Calculated properties

polar orthorhombic (Pca21) Hf<sub>0.5</sub>Zr<sub>0.5</sub>O<sub>2</sub> with C on 12.5% of the cation sites, stress-free, one Hf<sub>14</sub>Zr<sub>14</sub>C<sub>4</sub>O<sub>64</sub> SQS, monodomain, 1 = long axis, 3 = polarization direction with fluorite as the nonpolar reference by HSE06 (remark: not checked against measurements; functionals disagree widely) => d<sub>33</sub>,f of a substrate-clamped film along the c axis -1.22 pm/V
bare Si(100), with buckled dimers (p(2×2)) versus methylated amorphous SiO2 (a model of SiOCH), with 2.8 Si-CH3 and 1.4 OH per nm², initial uptake of AsH3 with no inhibitor, precursor partial pressure 10 Pa by transition-state theory on HSE06-D3(BJ)//r2SCAN+rVV10 (no better than guessing on published processes) (remark: r2SCAN+rVV10 missed its lab check on sticking probabilities; first steps on ideal surfaces, not a film's selectivity; one patch of a glass that a learned potential made; the slab may have a lower form; this approach missed its lab check on selectivity) => log₁₀ of the uptake rate on bare Si relative to that on SiOCH (T = 400 °C) 20.5, log₁₀ of the uptake rate on bare Si relative to that on SiOCH (T = 500 °C) 17.5
splitting of adsorbed Ta(NH<sub>3</sub>)I<sub>2</sub> into adsorbed Ta(NH<sub>2</sub>)I<sub>2</sub> and one hydrogen adatom on the nitrogen-terminated (10-11) plane of epsilon-phase TaN by r2SCAN+rVV10//rev-vdW-DF2 (remark: the same calculation in rev-vdW-DF2 missed its lab check; the barrier may be too low, as DFT didn't follow the whole path; the barrier may be far too high, as the path may not begin at the reactant's lowest pose) => E<sub>a</sub> from the adsorbed reactant 1.27 eV
amorphous phase of In-Ga-Zn-O with 3:2:1 cation stoichiometry, In atom (bonded to 6 O; 3.07 Å from the defect) at interstitial H (charge +1; as a hydroxyl; nearest metals Ga at 2.4 Å, In at 2.6 Å, In at 2.9 Å, In at 2.9 Å and In at 3.1 Å) by LAK on r2SCAN geometries (remark: such values missed their lab check, which had only other elements; a learned potential made the glass; includes a lasting rearrangement of the glass) => nuclear quadrupole interaction constant C_Q(¹¹⁵In) 289 MHz
amorphous In-Ga-O with In:Ga = 3:1, In atom (bonded to 5 O; 3.76 Å from the defect) at an O vacancy (charge 0; the missing O was bonded to 4 In; nearest metals In at 1.9 Å, In at 2.1 Å, In at 2.3 Å, In at 3.0 Å and Ga at 3.2 Å) by HSE06 on r2SCAN geometries (remark: such values missed their lab check, which had only other elements; a learned potential made the glass; it may ionize in a larger cell) => nuclear quadrupole interaction constant C_Q(¹¹⁵In) 263 MHz
[Ni(H<sub>2</sub>O)<sub>6</sub>]²⁺ + Br⁻ = [NiBr(H<sub>2</sub>O)<sub>5</sub>]⁺ + H<sub>2</sub>O in aqueous solution by r2SCAN-D4/SMD//B3LYP-D4 with no outer waters (remark: the same calculation in ωB97M-V/SMD missed its lab check; the method's mean absolute error on like measurements is 8.8 log units) => lg K for complex formation at 25 °C 7.3
aniline adsorbed on hydroxylated bixbyite In2O3(111), with 3.4 bridging OH per nm², coverage 0.56 per nm², intact by rev-vdW-DF2//r2SCAN+rVV10 (remark: not checked against measurements; a bond of the surface opens) => adsorption energy, defined as E(adsorbate/surface) − E(surface) − E(free adsorbate) -1.30 eV
octafluorocyclobutane adsorbed on bare Cu2O(111), coverage 0.81 × 10¹⁴ cm⁻², molecular state by ωB97M-V//r2SCAN+rVV10 (remark: not checked against measurements; the surface is metastable, as it has a lower form) => adsorption energy, defined as E(adsorbate/surface) − E(surface) − E(free adsorbate) -0.44 eV
Sc-doped monoclinic Hf<sub>0.75</sub>Zr<sub>0.25</sub>O<sub>2</sub> (P21/c) with Sc on 6.25% of cation sites and charge-compensating vacancies on 1.56% of O sites, unstressed, disorder represented by a single Hf<sub>23</sub>Zr<sub>7</sub>Sc<sub>2</sub>O<sub>63</sub> quasirandom cell by LDA => mean static dielectric constant at fixed strain 17.6, lowest principal static dielectric constant at constant strain 14.7, middle eigenvalue of the static dielectric tensor at fixed strain 18.3, maximum principal value of the clamped static dielectric tensor (constant strain) 20.0
LaRhZn (Pnma), r²SCAN geometry, b < a < c setting by LAK + Boltzmann transport with a constant mean free path (remark: the same calculation in r2SCAN missed its lab check; a component's sign depends on the scattering that is assumed; so anisotropic that a polycrystal's value can lie far from the mean) => ordinary low-field Hall coefficient R<sub>H</sub> for B ∥ a at 295 K (negative for electrons) -9.93 ×10⁻¹⁰ m³/C, low-field ordinary Hall constant at 295 K for a field applied along the b direction (positive if hole-like) -2.52 ×10⁻¹⁰ m³/C, low-field ordinary R<sub>H</sub> (295 K, H ∥ c) -1.15 ×10⁻¹⁰ m³/C, ordinary R<sub>H</sub> at 295 K (low-field limit, directional average, negative if electron-like) -4.53 ×10⁻¹⁰ m³/C
gaseous B(NH2)2, name: diamidoboron by binary-encounter-Bethe (BEB) theory on Hartree-Fock orbitals with an ωB97M-V threshold (remark: not checked against measurements) => total ionization cross section at an incident electron energy of 50 eV 6.70 Å², total ionization cross section at an incident electron energy of 70 eV 7.10 Å², total ionization cross section at an incident electron energy of 100 eV 6.93 Å², total ionization cross section at an incident electron energy of 200 eV 5.53 Å², total ionization cross section at an incident electron energy of 500 eV 3.26 Å², total ionization cross section at an incident electron energy of 1000 eV 1.98 Å²
bare (100) face of TiN, tricarbonyl(1,3-cyclohexadiene)ruthenium adsorbed on a full inhibitor layer of pyridine (bound by pyridine → C5H4N* + ½ H2; 4.5 per nm²), less one molecule per cell,, surface cell area 1.78 nm² by r2SCAN+rVV10 => shortest O–Ti distance between the molecule and the surface (O in the molecule, Ti in the surface) 2.60 Å, Ru height of the precursor above the pristine layer's top heavy atom 0.9 Å, sum of the Bader net atomic charges over the adsorbed molecule -0.06 e
bare (111)-oriented copper surface, ordered monolayer of the carboxylic acid C9H18O2 (R-COOH → RCOO* + ½ H2, R = octyl) by rev-vdW-DF2 (remark: this kind of calculation missed its lab check) => SAM packing density with the lowest energy per adsorbate (3.64 vs 4.55 vs 5.21) 4.55 molecules/nm²
bare Co(0001), reaction Hf(NO3)4 → HfN4O12* (with its ring open), 0.84 nm² cell, gas at 10 Pa by transition-state theory on rev-vdW-DF2//r2SCAN+rVV10 (remark: this method missed its lab check on sticking probabilities; a lower path may exist; a lower, reacted state exists) => log10 k<sub>r</sub> (reverse reaction, k<sub>r</sub> in s⁻¹) at 250 °C -6.3, log10 of the reaction probability at 250 °C 0.0
LuPd2Si2 (I4/mmm) by RPBE + Boltzmann transport (remark: the same calculation in r2SCAN missed its lab check) => ρ<sub>ph</sub> along the a axis at 673 K 57.2 μΩ·cm, c-axis phonon-limited resistivity at 673 K 25.0 μΩ·cm, directionally averaged electron-phonon resistivity at 673 K 40.0 μΩ·cm
dissociation of adsorbed C<sub>2</sub>H<sub>6</sub> into adsorbed C<sub>2</sub>H<sub>5</sub> and H on the Al/Ni-terminated NiAl(110) surface by rev-vdW-DF2 (remark: this method missed its lab check) => E<sub>a</sub> from the adsorbed reactant 1.31 eV, apparent activation energy relative to the gas-phase reactant 1.11 eV
amorphous phase of In-Ga-Zn-O with 1:1:2 cation stoichiometry, O atom (bonded to 2 Ga and 2 Zn; 3.09 Å from the defect) at an O vacancy holding one H (charge -1; as H on metal; the missing O was bonded to 1 In and 2 Zn; nearest metals Zn at 1.6 Å, Zn at 1.9 Å, In at 2.0 Å, Zn at 3.0 Å and Zn at 3.1 Å) by r2SCAN (remark: not checked against measurements; a learned potential made the glass; it may ionize in a larger cell; metals trap two of the electrons, and in HSE06 such forms are almost never as stable as charge +1; without the cell's charged background, about 0.2 eV higher per unit of positive charge; with the core hole its sign may differ) => O 1s binding energy shift in the initial-state approximation, relative to the O mean in the pristine film 0.30 eV, O 1s binding energy shift in the initial-state approximation, relative to the same atom without the defect 0.00 eV
amorphous In-Ga-Zn oxide (In:Ga:Zn = 5:1:3), O atom (neighbours Ga at 1.82 Å (which has 4 O), Ga at 1.83 Å (4 O), Zn at 2.05 Å (5 O)), defect-free, quenched sample 2, 1 eV broadening, energy scale calibrated to ZnO's measured peak by LAK with a full core hole on r2SCAN geometries (remark: such values missed their lab check; a learned potential made the glass) => O K-edge absorption threshold (taken at a cross-section of 0.25 Mb) 532.54 eV, O K-edge XAS centroid (528–548 eV) 538.61 eV, position of the only O K-edge absorption peak 536.2 eV
removal of one hydrogen atom from an isolated SiH<sub>2</sub>BrI molecule to leave SiHBrI by B2GP-PLYP-D3(BJ)//ωB97X-D3(BJ) (remark: not checked against measurements) => BDE(0 K) 3.63 eV
the gas-phase ion-pair formation e⁻ + TiCpBr2 → TiCpBr⁺ + Br⁻ + e⁻ by PBE0-D3(BJ)//ωB97X-D3(BJ) (remark: not checked against measurements) => thermodynamic threshold (T = 0 K) 7.26 eV
Al (Fm-3m), Mg_Al-O_i pair, supercell with 108 lattice sites by PBEsol on rescaled r2SCAN geometries (remark: not checked against measurements; takes r2SCAN's k-mesh correction, which is too large for this functional; only an order of magnitude, with no vibrational entropy) => log10 of the equilibrium association constant K = [XY]/([X][Y]) in dilute solution at 100 °C (pair and free-solute concentrations per host atom) 3.2, log10 of the equilibrium association constant K = [XY]/([X][Y]) in dilute solution at 400 °C (pair and free-solute concentrations per host atom) 2.1
amorphous phase of In-Ga-Zn-O with 1:4:1 cation stoichiometry, In atom (bonded to 6 O; 3.81 Å from the defect) at an O vacancy (charge +2; the missing O was bonded to 1 In and 2 Ga; nearest metals Ga at 1.7 Å, Ga at 2.1 Å, In at 2.8 Å, Zn at 3.0 Å and Ga at 3.4 Å) by LAK on r2SCAN geometries (remark: such values missed their lab check, which had only other elements; a learned potential made the glass) => nuclear quadrupole interaction constant C_Q(¹¹⁵In) 248 MHz
pair of neutral Na and Pd atoms in vacuum, most stable electronic state found, E = 0 for the dissociated atoms by scalar-relativistic CCSD(T) (remark: not checked against measurements) => interatomic potential at 2 Å 0.095 eV, interatomic potential at 2.2 Å -0.674 eV
aluminum vacancy at the aluminum/lithium-terminated (111) face of Al<sub>3</sub>Li in the L12 structure, surface atoms repositioned to the most stable arrangement identified in the cell of the ideal termination by RPBE (remark: the same calculation in r2SCAN missed its lab check on pure metals' adatoms; its lowest form is Al vacancy plus Li on Al's site plus Al on Li's site; a lower form of the defect may exist; this form of the face wouldn't be stable in equilibrium) => energy barrier to migration parallel to [10-1] 0.55 eV, Q<sub>∥</sub> (E<sub>f</sub> + E<sub>m</sub>) for diffusion parallel to [10-1], stoichiometric crystal at 300 °C 0.85 eV, saddle-point energy for migration along [10-1] relative to the path's lowest metastable state 0.53 eV, barrier height for migration crosswise to [10-1] 0.64 eV, ΔE<sub>f</sub> + ΔE<sub>m</sub> for diffusive transport perpendicular to [10-1], stoichiometric crystal at 300 °C 0.94 eV, saddle-point energy for migration across [10-1] relative to the path's lowest metastable state 0.62 eV
amorphous Ta<sub>2</sub>O<sub>5</sub> with 4.7 OH per 100 Å² of surface, reaction O-H* + MoO2(acac)2 → O-MoO(OH)(acac)2* (MoO2(acac)2 = bis(acetylacetonato)dioxomolybdenum), cell footprint 1.27 nm², gas pressure set to 10 Pa by transition-state theory on ωB97M-V//r2SCAN+rVV10 (remark: r2SCAN+rVV10 missed its lab check on sticking probabilities; one patch of a glass that a learned potential made; the product can fall back, so it assumes a further step that takes 1 s; the slab has a lower form; with estimated vibrations) => log10 of the net rate per site in s⁻¹ at 150 °C, ignoring competing reactions -13.0, log10 of the net rate per site in s⁻¹ at 250 °C, ignoring competing reactions -10.9, log10 of the net rate per site in s⁻¹ at 350 °C, ignoring competing reactions -11.7, log10 of the net rate per site in s⁻¹ at 450 °C, ignoring competing reactions -12.6
Al<sub>8</sub>Mo<sub>3</sub> (C2/m), Al-site Cl, Al at 4i, first-shell neighbor Al at d = 2.65 Å, monoclinic angle 101° by RPBE (remark: not checked against measurements) => defect formation energy relative to the lowest-energy Cl site at the Al-rich limit where a native defect becomes spontaneous 2.94 eV, defect formation energy relative to the lowest-energy Cl site at the Mo-rich limit where a native defect becomes spontaneous 0.58 eV, formation energy above that of the most favorable Cl site, for chemical potentials at the middle of their allowed range 1.31 eV
the reaction CH3Cl* → CH3* + Cl* on Al-terminated Al3Ti(110) by rev-vdW-DF2 (remark: not checked against measurements) => reaction energy relative to isolated adsorbed species, without coadsorbate interactions -1.43 eV
Ge_Se defect in a free-standing 1T-PtSe<sub>2</sub> monolayer by HSE06 (remark: a hybrid suits the metal reservoir poorly; a lower bound, as the guest's own compounds aren't counted; not checked against measurements) => E^f(q = 0) at the Pt-rich limit, Ge chemical potential set by bulk Ge in the diamond structure 0.50 eV, E^f(q = 0) at the Se-rich limit, Ge chemical potential set by bulk Ge in the diamond structure 1.28 eV
low-density a-InGaZnO<sub>4</sub> (ρ = 5.53 g/cm³), O atom (bonded to 1 In, 1 Ga and 1 Zn at 1.84 to 2.06 Å), defect-free, melt-quenched sample 5 by r2SCAN with semicore states (remark: such values missed their lab check; a learned potential made the glass) => C_Q(¹⁷O) 4.96 MHz
beta-Si<sub>3</sub>N<sub>4</sub>, N-site As, N site in a shell of 3 Si, mean radius 1.74 Å, charge states -2 and -3 with net moments of 0 μB and 1 μB respectively by r2SCAN (remark: it has rearranged away from the named sites; one charge is never the lowest (negative U); such values missed their lab check) => PL band width W(0 K) for hole capture by the -3 state 0.43 eV
aqueous-phase HF attack that cleaves the Y–O bond of the Y-silicate model cluster Y(OH)<sub>2</sub>(H<sub>2</sub>O)-OSi(OH)<sub>3</sub>, microsolvated by 3 extra waters, 1 mol/L etchant, metal binds the entering ligand first by LC-ωPBE-D3(BJ)/SMD//B3LYP-D4 (remark: this method missed its lab check; includes the metal's uptake of water; the metal may hold too few waters; forms with a further bridge, which can be much lower, were left out) => Gibbs free energy of the reactant complex relative to the separated reactants at 25 °C -71.6 kJ/mol, relative Gibbs energy of TS1 (Y-F formation, 25 °C, separated reactants taken as zero) -47.4 kJ/mol, free energy of intermediate 1 (bond not yet cleaved, new ligand other than water bound to the metal) at 25 °C with respect to the separated reactants -93.8 kJ/mol, Gibbs free energy of TS2 (2 H transfers) relative to the separated reactants at 25 °C -67.1 kJ/mol, relative Gibbs energy ΔG of INT2 (bond uncleaved, incoming non-water group bound to the metal, 25 °C, separated reactants as zero) -69.2 kJ/mol, G<sub>rel</sub> of the 3rd TS (Y-O bond-breaking step, T = 25 °C, zero at isolated reactants) -50.9 kJ/mol
monoclinic ZrO<sub>2</sub>, pair made of Zr-site Al and F at an interstitial site, charge -2, on the O site with 3 Zr at 2.05 to 2.16 Å, atom: Al with 5 O at 1.83 to 2.14 Å, part of the defect by r2SCAN => ground-state partial charge on aluminum from Bader analysis 2.50 e